La4N2Te3 [C2/m] / r²SCAN+rVV10 / rms vibrational amplitude of Te in the a direction at 298 K 0.109 angstrom / RMS atomic displacement (Te, b axis, 298 K) 0.099 angstrom / u_rms,∥c(Te, 298 K) 0.128 angstrom
brownmillerite Ca2Fe2O5 / r²SCAN+U / rms vibrational amplitude of O in the a direction at 298 K 0.093 angstrom / RMS atomic displacement (O, b axis, 298 K) 0.085 angstrom / u_rms,∥c(O, 298 K) 0.084 angstrom
hexagonal K2GeF6 [P63mc] / r2SCAN meta-GGA / u_rms,∥c(K, 298 K) 0.147 angstrom / K RMS displacement ⊥ c at 298 K 0.137 angstrom / u_rms,∥c(Ge, 298 K) 0.113 angstrom / Ge RMS displacement ⊥ c at 298 K 0.107 angstrom / u_rms,∥c(F, 298 K) 0.156 angstrom / F RMS displacement ⊥ c at 298 K 0.151 angstrom
Ni8Ge [I4/mmm] / r2SCAN meta-GGA / u_rms,∥c(Ni, 298 K) 0.067 angstrom / Ni RMS displacement ⊥ c at 298 K 0.067 angstrom / u_rms,∥c(Ge, 298 K) 0.066 angstrom / Ge RMS displacement ⊥ c at 298 K 0.071 angstrom
LiFePO4 [Pnma] / r²SCAN+U / rms vibrational amplitude of P in the a direction at 298 K 0.068 angstrom / RMS atomic displacement (P, b axis, 298 K) 0.069 angstrom / u_rms,∥c(P, 298 K) 0.064 angstrom / rms vibrational amplitude of O in the a direction at 298 K 0.090 angstrom / RMS atomic displacement (O, b axis, 298 K) 0.089 angstrom / u_rms,∥c(O, 298 K) 0.081 angstrom
InS [P63/mmc] / r²SCAN+rVV10 / u_rms,∥c(In, 298 K) 0.131 angstrom / In RMS displacement ⊥ c at 298 K 0.110 angstrom / u_rms,∥c(S, 298 K) 0.125 angstrom / S RMS displacement ⊥ c at 298 K 0.108 angstrom
TaSbF10 [P-1] / r²SCAN+rVV10 / rms vibrational amplitude of Ta in the a direction at 298 K 0.109 angstrom / RMS atomic displacement (Ta, b axis, 298 K) 0.113 angstrom / u_rms,∥c(Ta, 298 K) 0.121 angstrom / rms vibrational amplitude of Sb in the a direction at 298 K 0.111 angstrom / RMS atomic displacement (Sb, b axis, 298 K) 0.108 angstrom / u_rms,∥c(Sb, 298 K) 0.117 angstrom
V3PN [Cmcm] / r2SCAN meta-GGA / rms vibrational amplitude of N in the a direction at 298 K 0.065 angstrom / RMS atomic displacement (N, b axis, 298 K) 0.063 angstrom / u_rms,∥c(N, 298 K) 0.065 angstrom
BaCa2RhO5 [Immm] / r2SCAN meta-GGA / rms vibrational amplitude of Rh in the a direction at 298 K 0.048 angstrom / RMS atomic displacement (Rh, b axis, 298 K) 0.057 angstrom / u_rms,∥c(Rh, 298 K) 0.054 angstrom / rms vibrational amplitude of O in the a direction at 298 K 0.090 angstrom / RMS atomic displacement (O, b axis, 298 K) 0.097 angstrom / u_rms,∥c(O, 298 K) 0.083 angstrom
KZnAs [P63/mmc] / r²SCAN+rVV10 / u_rms,∥c(K, 298 K) 0.124 angstrom / K RMS displacement ⊥ c at 298 K 0.136 angstrom / u_rms,∥c(Zn, 298 K) 0.114 angstrom / Zn RMS displacement ⊥ c at 298 K 0.099 angstrom / u_rms,∥c(As, 298 K) 0.147 angstrom / As RMS displacement ⊥ c at 298 K 0.090 angstrom
LiGeBO4 [I-4] / r2SCAN meta-GGA / u_rms,∥c(Li, 298 K) 0.126 angstrom / Li RMS displacement ⊥ c at 298 K 0.098 angstrom / u_rms,∥c(Ge, 298 K) 0.066 angstrom / Ge RMS displacement ⊥ c at 298 K 0.061 angstrom / u_rms,∥c(B, 298 K) 0.070 angstrom / B RMS displacement ⊥ c at 298 K 0.068 angstrom
AgCd2GaTe4 [I-42m] / r²SCAN+rVV10 / u_rms,∥c(Ag, 298 K) 0.179 angstrom / Ag RMS displacement ⊥ c at 298 K 0.174 angstrom / u_rms,∥c(Cd, 298 K) 0.152 angstrom / Cd RMS displacement ⊥ c at 298 K 0.154 angstrom / u_rms,∥c(Ga, 298 K) 0.121 angstrom / Ga RMS displacement ⊥ c at 298 K 0.127 angstrom
AgAuAl2O4 [P-6m2] / r2SCAN meta-GGA / u_rms,∥c(Ag, 298 K) 0.062 angstrom / Ag RMS displacement ⊥ c at 298 K 0.083 angstrom / u_rms,∥c(Au, 298 K) 0.060 angstrom / Au RMS displacement ⊥ c at 298 K 0.069 angstrom / u_rms,∥c(Al, 298 K) 0.066 angstrom / Al RMS displacement ⊥ c at 298 K 0.058 angstrom
CeAsO4 [P21/c] / r²SCAN+U / rms vibrational amplitude of O in the a direction at 298 K 0.097 angstrom / RMS atomic displacement (O, b axis, 298 K) 0.104 angstrom / u_rms,∥c(O, 298 K) 0.099 angstrom
CaSnTeO6 [P312] / r2SCAN meta-GGA / u_rms,∥c(O, 298 K) 0.089 angstrom / O RMS displacement ⊥ c at 298 K 0.081 angstrom
gammas-Li2FeSiO4 / r²SCAN+U / rms vibrational amplitude of Si in the a direction at 298 K 0.068 angstrom / RMS atomic displacement (Si, b axis, 298 K) 0.070 angstrom / u_rms,∥c(Si, 298 K) 0.072 angstrom / rms vibrational amplitude of O in the a direction at 298 K 0.082 angstrom / RMS atomic displacement (O, b axis, 298 K) 0.089 angstrom / u_rms,∥c(O, 298 K) 0.086 angstrom
C8H10Mn3N8O10 [P21/c] / r²SCAN+rVV10 / rms vibrational amplitude of O in the a direction at 298 K 0.141 angstrom / RMS atomic displacement (O, b axis, 298 K) 0.109 angstrom / u_rms,∥c(O, 298 K) 0.158 angstrom / rms vibrational amplitude of N in the a direction at 298 K 0.119 angstrom / RMS atomic displacement (N, b axis, 298 K) 0.118 angstrom / u_rms,∥c(N, 298 K) 0.139 angstrom
Sr3Ni2O5 [Immm] / r²SCAN+U / rms vibrational amplitude of O in the a direction at 298 K 0.100 angstrom / RMS atomic displacement (O, b axis, 298 K) 0.070 angstrom / u_rms,∥c(O, 298 K) 0.073 angstrom
Hf3ZrO8 [P1] / r2SCAN meta-GGA / rms vibrational amplitude of Hf in the a direction at 298 K 0.053 angstrom / RMS atomic displacement (Hf, b axis, 298 K) 0.053 angstrom / u_rms,∥c(Hf, 298 K) 0.052 angstrom / rms vibrational amplitude of Zr in the a direction at 298 K 0.054 angstrom / RMS atomic displacement (Zr, b axis, 298 K) 0.055 angstrom / u_rms,∥c(Zr, 298 K) 0.053 angstrom
BaSn(PO4)2 [P-3] / r2SCAN meta-GGA / u_rms,∥c(O, 298 K) 0.111 angstrom / O RMS displacement ⊥ c at 298 K 0.095 angstrom
YRhSi [Pnma] / r2SCAN meta-GGA / rms vibrational amplitude of Si in the a direction at 298 K 0.072 angstrom / RMS atomic displacement (Si, b axis, 298 K) 0.070 angstrom / u_rms,∥c(Si, 298 K) 0.090 angstrom
Ca3(BO3)P [P63/mmc] / r2SCAN meta-GGA / u_rms,∥c(Ca, 298 K) 0.087 angstrom / Ca RMS displacement ⊥ c at 298 K 0.089 angstrom / u_rms,∥c(B, 298 K) 0.089 angstrom / B RMS displacement ⊥ c at 298 K 0.067 angstrom / u_rms,∥c(P, 298 K) 0.082 angstrom / P RMS displacement ⊥ c at 298 K 0.100 angstrom
Ca2Mg2GeSi [P4mm] / r2SCAN meta-GGA / u_rms,∥c(Si, 298 K) 0.093 angstrom / Si RMS displacement ⊥ c at 298 K 0.092 angstrom
Ti2FePtSb2 [I-42d] / r2SCAN meta-GGA / u_rms,∥c(Sb, 298 K) 0.064 angstrom / Sb RMS displacement ⊥ c at 298 K 0.064 angstrom
C14 MoBe2 / r2SCAN meta-GGA / u_rms,∥c(Mo, 298 K) 0.047 angstrom / Mo RMS displacement ⊥ c at 298 K 0.048 angstrom / u_rms,∥c(Be, 298 K) 0.072 angstrom / Be RMS displacement ⊥ c at 298 K 0.070 angstrom
HfTaMoO6 [P-31c] / r²SCAN+U / u_rms,∥c(O, 298 K) 0.074 angstrom / O RMS displacement ⊥ c at 298 K 0.070 angstrom
2H-MoSe2 [P63/mmc] / r²SCAN+rVV10 / u_rms,∥c(Mo, 298 K) 0.084 angstrom / Mo RMS displacement ⊥ c at 298 K 0.065 angstrom / u_rms,∥c(Se, 298 K) 0.087 angstrom / Se RMS displacement ⊥ c at 298 K 0.076 angstrom
Y5Ir3 [P4/ncc] / r2SCAN meta-GGA / u_rms,∥c(Y, 298 K) 0.091 angstrom / Y RMS displacement ⊥ c at 298 K 0.093 angstrom / u_rms,∥c(Ir, 298 K) 0.094 angstrom / Ir RMS displacement ⊥ c at 298 K 0.093 angstrom
Ca2PdF6 [Cmce] / r2SCAN meta-GGA / rms vibrational amplitude of F in the a direction at 298 K 0.101 angstrom / RMS atomic displacement (F, b axis, 298 K) 0.103 angstrom / u_rms,∥c(F, 298 K) 0.104 angstrom
SnVO4 [Cmmm] / r²SCAN+U / rms vibrational amplitude of Sn in the a direction at 298 K 0.062 angstrom / RMS atomic displacement (Sn, b axis, 298 K) 0.053 angstrom / u_rms,∥c(Sn, 298 K) 0.047 angstrom / rms vibrational amplitude of V in the a direction at 298 K 0.058 angstrom / RMS atomic displacement (V, b axis, 298 K) 0.060 angstrom / u_rms,∥c(V, 298 K) 0.066 angstrom
Cu3O2F2 [P21/c] / r2SCAN meta-GGA / rms vibrational amplitude of F in the a direction at 298 K 0.111 angstrom / RMS atomic displacement (F, b axis, 298 K) 0.128 angstrom / u_rms,∥c(F, 298 K) 0.103 angstrom
Rb2PdF4 [P4/mmm] / r2SCAN meta-GGA / u_rms,∥c(Rb, 298 K) 0.131 angstrom / Rb RMS displacement ⊥ c at 298 K 0.160 angstrom / u_rms,∥c(Pd, 298 K) 0.126 angstrom / Pd RMS displacement ⊥ c at 298 K 0.118 angstrom / u_rms,∥c(F, 298 K) 0.172 angstrom / F RMS displacement ⊥ c at 298 K 0.138 angstrom